Within r2SCAN+rVV10, a gain peak (mostly the symmetric C-H stretch of CH3 bonded to Si; the lower in wavenumber of 2 such) in the infrared difference spectrum (after less before, reacting groups only, field normal to the surface, 20 cm-1 line width) of the step SiMe3Cl → SiMe3* + Cl* on bare (-111) surface of monoclinic HfO2 (computational cell 1.3 nm² in area) (remark: such values missed their lab check in r2SCAN+rVV10; the product may have lower forms) is found to have a harmonic normal-mode frequency of 2960 cm⁻¹.
A Zr atom (bonded to 4 N, and to 2 O of the surface) of intact adsorbed Zr(NEtMe)4 on bare m-ZrO2(-111) surface (coverage = 0.75/nm2) was studied in HSE06 ΔSCF on r2SCAN+rVV10 geometries (remark: its lab check passed, but had no case like this; its calibration, in a metal, may not carry over; less sure for a transition metal in a compound), where its Zr 3d5/2 BE (vs. E_vac of the adsorbate-free surface, one-point calibration to experiment) equals 185.66 eV.
the reaction EtCpH* → (EtCp)* + H* on Ni/Si-terminated NiSi(111) precovered with 1.9 (EtCp) per nm² (1.54 nm² cell, EtCpH: 1-ethylcyclopentadiene) was studied in optB88-vdW//rev-vdW-DF2 (remark: the same calculation in rev-vdW-DF2 missed its lab check on clean surfaces' barriers; the clean surface's cell may differ in width), where its change in transition-state energy from the clean surface, with both energies relative to the gas equals 0.07 eV.
Within r2SCAN ΔSCF, a substitutional Bi impurity complexed with a substitutional B impurity in diamond-cubic Ge (at the measured lattice, charge 0, atom: Bi with 1 B at 2.41 Å and 3 Ge at 2.70 Å, part of the defect) (remark: such values missed their lab check, which had only other elements; one k-point can split like atoms by about 0.3 eV; the frozen core may make Bi's shifts too large) is found to have a Bi 4f core-level binding energy shift relative to substitutional Bi on the Ge site in charge state +1 of -0.24 eV, an initial-state contribution to the Bi 4f core-level shift relative to substitutional Bi on the Ge site in charge state +1 of -0.26 eV and a final-state relaxation contribution to the Bi 4f BE shift (reference: Bi on the Ge sublattice at charge +1) of 0.02 eV.
SiH2N(CH3)2(ads) → SiHN(CH3)2(ads) + H(ads) on tetragonal MoSi2(110) (Mo/Si termination) was studied in optB88-vdW//rev-vdW-DF2 (remark: not checked against measurements), where its ΔE_rxn (species adsorbed separately) equals 0.04 eV.
Within r2SCAN on HSE06 geometries, substitutional Li on the Ga site complexed with substitutional C on the O site in beta-Ga2O3 [No. 12] (charge +1, spin 1/2, on the Ga site with 6 O at a mean 2.00 Å and the O site with 4 Ga at a mean 2.01 Å, about Cs symmetry, nucleus: Ga with 3 O at 1.83 to 1.84 Å and 1 C at 2.01 Å, 2.01 Å from the atom with the most spin) (remark: this charge is never the stable one; the isotropic part lacks core polarization; in a test radical the isotropic part was over 25% off the all-electron value) is found to have an A_iso(⁶⁹Ga) of 415 MHz and a dipolar hyperfine coupling T(⁶⁹Ga) (A∥ = A_iso + 2T) of 17.5 MHz.
One impact of a neutral 25 eV Ar atom on H/Si(111) at 1 ML on top Si sites with 7.8 H atoms per nm² swapped for F (incidence normal to the surface, impact site 0.1 Å from the uppermost Si atom, passing 0.10 Å from F sitting 1.6 Å above the top and 0.10 Å from Si sitting at the top, target at 0 K, depths relative to the host's topmost atom, positive down) was studied in r2SCAN molecular dynamics (remark: one trajectory, not a mean), where its distance from the impinging particle to its closest neighbor after 1.2 fs of simulation time equals 3.22 Å, its distance from the impinging particle to its closest neighbor after 7.1 fs of simulation time equals 2.57 Å, its distance from the impinging particle to its closest neighbor after 13 fs of simulation time equals 1.95 Å, its distance from the impinging particle to its closest neighbor after 20.5 fs of simulation time equals 1.51 Å, its distance from the impinging particle to its closest neighbor after 21.9 fs of simulation time equals 1.52 Å and its distance from the impinging particle to its closest neighbor after 51.2 fs of simulation time equals 3.24 Å.
An O atom (bonded to 2 Hf at 1.97 to 2.12 Å and 1 La at 2.25 Å; bonded to the added La; 4.4 Å into the monoclinic HfO2(010) from the electrode's outer plane) at La on Hf's site (2.8 Å into the monoclinic HfO2(010) from the electrode's outer plane) in a stack of MIM structure with a monoclinic HfO2(010) dielectric, TiN(001) electrodes and 3.7 × 10¹⁴ cm⁻² of excess O was studied in LAK ΔSCF on r2SCAN geometries (remark: atoms' shifts narrowly missed their lab check; one small model of the interface), where its defect-induced shift in the O 1s binding energy of the same atom equals -0.51 eV.
Within binary-encounter-Bethe (BEB) theory on Hartree-Fock orbitals with an ωB97M-V threshold, gaseous Pt(OH)(hfac) (name: (hexafluoroacetylacetonato)(hydroxo)platinum) (remark: not checked against measurements) is found to have a total cross section for ionization by electron impact at 10 eV of 0.0758 Å², a total cross section for ionization by electron impact at 12 eV of 0.401 Å², a total cross section for ionization by electron impact at 15 eV of 1.46 Å², a total cross section for ionization by electron impact at 20 eV of 4.00 Å², a total cross section for ionization by electron impact at 30 eV of 10.3 Å² and a total cross section for ionization by electron impact at 50 eV of 17.5 Å².
Within r2SCAN ΔSCF, an O atom (of a hydroxyl; neighbours Zn at 2.03 Å (which has 4 O), Zn at 2.07 Å (5 O), In at 2.35 Å (6 O); H at 0.970 Å; 0.97 Å from the defect) at interstitial H (charge +1; as a hydroxyl; nearest metals In at 2.5 Å, Zn at 2.5 Å, Zn at 2.5 Å, Ga at 2.8 Å and Zn at 3.1 Å) in amorphous InGaZnO4 (a-InGaZnO4) (remark: a learned potential made the glass; without the cell's charged background, about 0.2 eV higher per unit of positive charge) is found to have an O 1s core-level shift (CLS) from the mean O binding energy in the pristine film of 2.08 eV.
Within DFT-HSE06, substitutional Be on the Ge site in rutile GeO2 (remark: a charge may not be stable) is found to have a ZPL energy for electron capture by the -1 charge state of 2.80 eV, an E_rel (e⁻ capture at q = -1) of 1.45 eV, a mean phonon energy of the q → q − 1 electron-capture transition with q = -1 of 63 meV, a lower-bound estimate of the Huang–Rhys parameter S for electron trapping in charge state -1 of 22.8, a classical activation energy for non-radiative electron capture by a centre of charge -1 of 0.32 eV and a free-to-bound emission peak (radiative electron capture, initial q = -1) of 1.35 eV.
Within TASK on r2SCAN+rVV10 geometries, a metal-ferroelectric-metal stack of (001)-oriented Pca2_1 Hf0.5Zr0.5O2 and Si-terminated CoSi2(001) at zero bias (8 cation planes thick, ordered alloy, fluorite-type CoSi2 strained to fit the film, abrupt single-domain model, polarization counted from cubic fluorite, with 1 O added for each outermost cation at its top interface, polarized away from the top interface) (remark: the same calculation in HSE06 missed its lab check; the electrode is strained by up to 5.1%) is found to have an n-type Schottky barrier with polarisation pointing away from the interface of 1.73 eV, an electron barrier Φe at the interface with positive bound polarization charge of 1.86 eV, a φBp at the interface where P points from the electrode into the film of 3.59 eV and a φBp at the interface where P points from the film into the electrode of 3.45 eV.
The band of the Hf-O stretch of O bonded to Hf and La (mixed with the Si-O stretch of OH bonded to Hf and Si; one mode per cell) at the reacting site after the step La-O-H* + HfCl4 → La-O-HfCl3* + HCl (earlier: LaCp3 binds at O-H and loses Cp as CpH, then H2O replaces the grafted group's Cp with OH, releasing CpH (twice)) on hydroxylated (101) face of α-cristobalite SiO2 with 4.9 OH nm⁻² present as single silanols (computational cell 1.6 nm² in area) was studied in rev-vdW-DF2 (remark: not checked against measurements; the product may have lower forms), where its IR band intensity per simulation cell (electric field along the surface normal) equals 3.0 km/mol.
Within r2SCAN-D4/SMD//B3LYP-D4, the acid hydrolysis reaction of Si(OH)3-OTi(OH)3 with H3O⁺ (aqueous Si–O cleavage, Ti silicate cluster model) (3 extra explicit H2O, [etchant] = 1 M, associative pathway) (remark: this method missed its lab check; the change with temperature is unreliable; the metal has fewer neighbors than in many solids, so may react far more easily than its film; the metal may hold too few waters; forms with a further bridge, which can be much lower, were left out) is found to have a common logarithm of the transition-state theory (TST) rate per bond per second in 1 molar etchant at 80 °C of 4.0 and a common logarithm of the transition-state theory (TST) rate per bond per second in 1 molar etchant at 160 °C of 3.6.
Sn(GeH3)Cl3 → Sn(GeH3)Cl2 + Cl (gas phase) was studied in CCSD(T)//ωB97X-D3(BJ) (remark: not checked against measurements), where its bond dissociation energy D_0 equals 3.70 eV.
Within binary-encounter-Bethe (BEB) theory on G0W0 levels//ωB97X-D3(BJ), gaseous GaMe2(NMe2) (name: (dimethylamido)dimethylgallium) (remark: not checked against measurements) is found to have a Maxwellian electron-impact ionization rate coefficient at Te = 2 eV of 5.9e-16 m³/s, a Maxwellian electron-impact ionization rate coefficient at Te = 3 eV of 4.2e-15 m³/s, a Maxwellian electron-impact ionization rate coefficient at Te = 5 eV of 2.6e-14 m³/s and a Maxwellian electron-impact ionization rate coefficient at Te = 10 eV of 1.3e-13 m³/s.
Within DFT-r2SCAN, interstitial Rh (Rh_i) diffusion in Ti3SiC2 [No. 194] is found to have a Q_Bader(Rh), lowest-energy state of -1.54 e, a magnetic moment of Rh in the lowest-energy state of 0 Bohr magnetons, a ground-state relaxation volume of 12.6 Å³, a shortest Rh-Si distance in the lowest-energy state of 2.28 Å and a shortest Rh-Ti distance in the lowest-energy state of 2.49 Å.
sphalerite-structure AlN:(Sr,Zr) with 12.5 at.% Sr and 12.5 at.% Zr relative to all cations (cell and ions relaxed to zero stress, single Al36Sr6Zr6N48 SQS cell) was studied in r2SCAN+rVV10, where its average Bader charge of Al equals 2.48 e, its average Bader charge of Zr equals 2.24 e, its average Bader charge of Sr equals 1.40 e and its average Bader charge of N equals -2.31 e.
an O vacancy with added H near the interface of Al2O3 on In-terminated InP(001) (0.1 Å into the amorphous Al2O3 from interface 1, the upper cation-terminated (001) face of InP against Al2O3) was studied in DFT-HSE06 (remark: one site in one model; one charge is only metastable; includes a wider rearrangement of the stack; this method missed its lab check), where its energy of the +1/0 transition level relative to the valence-band edge of InP equals 1.45 eV and its energy of the 0/-1 transition level relative to the valence-band edge of InP equals 1.64 eV.
Within r2SCAN+rVV10, a free-standing wurtzite (P6_3mc) GaN(0001) slab with 6 cation layers (2 by 2 cell, the positive face taking up 1 F⁻ and the negative face the same number of H⁺ for every 35 Å²) (remark: not checked against measurements; the relaxation didn't fully converge; without spin, though a triplet is lower in r2SCAN+rVV10; it may have no barrier to the lower form; only metastable) is found to have an average cation Bader charge in cation layer 1 (counted from the positive polar surface) of 1.46 e, an average cation Bader charge in cation layer 2 (counted from the positive polar surface) of 1.61 e, an average cation Bader charge in cation layer 3 (counted from the positive polar surface) of 1.63 e, an average cation Bader charge in cation layer 4 (counted from the positive polar surface) of 1.63 e, an average cation Bader charge in cation layer 5 (counted from the positive polar surface) of 1.63 e and an average cation Bader charge in cation layer 6 (counted from the positive polar surface) of 1.65 e.
Within DFT-r2SCAN, interstitial H (charge +1) in a-InGaO (In:Ga = 3:1) (remark: not checked against measurements; a learned potential made the glass; without the cell's charged background, about 0.2 eV higher per unit of positive charge; with the core hole its sign may differ; some sites aren't minima in HSE06; some sites include a lasting rearrangement of the glass) is found to have an average over 33 defect sites of the mean initial-state O 1s core-level binding-energy shift of non-hydroxyl O atoms within 4 Å of the defect, relative to the same atoms without the defect of 0.09 eV, a defect-induced change in the average initial-state 1s binding energy of the same non-hydroxyl oxygen atoms within 4 Å of the defect (minimum across 33 sites) of -0.03 eV and an initial-state O 1s core-electron binding energy shift (ΔCEBE) from the same atoms in the defect-free host, averaged over non-hydroxyl O within 4 Å of the defect, maximum of 33 sites sampled of 0.23 eV.
Within DFT-HSE06, a Si dangling bond (backed by two Si and one Ge, a centre of the Pb family) with added Cl near the interface of SiO2 on Si0.5Ge0.5(001) with the in-plane lattice parameter of the Si0.5Ge0.5 fixed to that of Si (0.9 Å from interface 1 on the Si0.5Ge0.5 side) (remark: one site in one model; shallow levels aren't counted; a lower structure may be missing) is found to have a stable charge state across the Si0.5Ge0.5 band gap of 0.00 e.
Within r2SCAN+rVV10, Si2H6 adsorbed on bare wurtzite ZnO(10-10) (coverage 0.75 per nm², intact) (remark: at best metastable, as a reacted form is lower in r2SCAN+rVV10; some Bader basins are ill defined) is found to have a net Bader charge of the adsorbate of 0.07 e.
the SiH(SiH3)2-H + HO2⁻ reaction (aqueous Si-H oxidation, cluster model of Si) (multistep oxidation pathway, [etchant] = 1 M, without additional explicit water) was studied in PBE0-D3(BJ)/SMD//B3LYP-D4 (remark: this method missed its lab check; in ωB97M-V/SMD it lies below a neighboring minimum, so is no barrier from that side; with so few waters the separated reactants lie too high, so the etchant seems too reactive), where its relative Gibbs energy of TS1 (Si-O formation, 25 °C, separated reactants taken as zero) equals 25.6 kJ/mol.